DFT results

We ran HSE06 hybrid DFT on PaSrF6 (space group Fm-3m) and found that its maximum absolute local magnetic moment on Pa (atomic-sphere integration) is 0.79 μ_B.
When Al3V2 (space group P4/m) is calculated with r2SCAN meta-GGA, the hyperbolic bandwidth is 0.00 eV and the mean imaginary part of the interband dielectric function from 800 to 2500 nm is 39.
When SnYTe3 (space group C2/m) is calculated with r2SCAN+rVV10, the Drude plasma frequency is 0.78 eV, the rms electron group velocity at EF is 3.46 ×10⁵ m/s, the resistivity–mean free path product (ρλ) is 300 ×10⁻¹⁶ Ω m², the plasma frequency along the direction where it is lowest is 0.46 eV, the max. plasma freq. is 1.15 eV and the ρ0λ along the best axis is 149 ×10⁻¹⁶ Ω m².
We ran r2SCAN meta-GGA on HoHS (space group P-6m2) and found that its conduction-band effective mass is 0.30 m_e.
When W3CrLi4O12 (space group P1) is calculated with r2SCAN+U, the net spin moment is 0.00 μB per atom.
When yttrium oxytungstate (space group P2/c) is calculated with GW (G₀W₀@r2SCAN), the theoretical energy band gap is 5.26 eV.
When Al4Ga2Zn5 (space group C2/m) is calculated with r2SCAN meta-GGA, the volume is 16.9 Å³ per atom.
When KTl3C4O12 (space group R32) is calculated with r2SCAN meta-GGA, the density of states at the Fermi level with spin-orbit coupling is 0.22 per eV per atom.
We ran r2SCAN meta-GGA on YRuGa4 (space group P21/m) and found that its imaginary dielectric function ε2 (interband only) at 3 eV is 18 and its imaginary dielectric function ε2 (interband only) at 5 eV is 8.3.
We ran r2SCAN meta-GGA on ScAuSi (space group P-62m) and found that its EFG tensor eigenvalue Vzz for Sc is -0.46 ×10²¹ V/m², its EFG asymmetry parameter η at the Sc site is 0.29, its abs(CQ) for Sc is 2.44 MHz and its highest-frequency Sc NQR line is 0.517 MHz.
When PuScTl2Se4 (space group P2/m) is calculated with r2SCAN+rVV10, the minimum Sc–Se interatomic distance is 2.74 Å, the minimum Pu–Se interatomic distance is 2.89 Å and the minimum Tl–Se interatomic distance is 3.22 Å.
When sodium orthonitrate (space group Pbca) is calculated with r2SCAN meta-GGA, the conduction-band effective mass is 0.54 m_e.
When IrRhCo2Ti2Si2 (space group P-4m2) is calculated with r2SCAN meta-GGA, the volume-normalized absorption cross section of a small nanosphere in water (400–700 nm) is 5.3 μm²/μm³ and the volume-normalized absorption cross section of a small nanosphere in water (700–1350 nm) is 1.7 μm²/μm³.
We ran r2SCAN meta-GGA on Pd2Mg2Ca (space group I4/mmm) and found that its imaginary dielectric function ε2 (interband only) at 3 eV is 6.3 and its imaginary dielectric function ε2 (interband only) at 5 eV is 3.1.
We ran r2SCAN+rVV10 on InBa3N (space group C2/m) and found that its Ba 5p orbital occupancy per atom is 5.9, its normalized first moment of the occupied Ba 5p projected density of states about EF is -13.61 eV, its In 5s orbital occupancy per atom is 1.7, its normalized first moment of the occupied In 5s projected density of states about EF is -4.83 eV, its In 5p orbital occupancy per atom is 2.9 and its normalized first moment of the occupied In 5p projected density of states about EF is -0.65 eV.
We ran r2SCAN+U on AmCu6O8Cl (space group Fm-3m) and found that its Cu 3d orbital occupancy per atom is 9.2, its normalized first moment of the occupied Cu 3d projected density of states about EF is -4.02 eV, its Am 6d orbital occupancy per atom is 1.3, its normalized first moment of the occupied Am 6d projected density of states about EF is -4.78 eV, its Am 5f orbital occupancy per atom is 5.9 and its normalized first moment of the occupied Am 5f projected density of states about EF is -1.36 eV.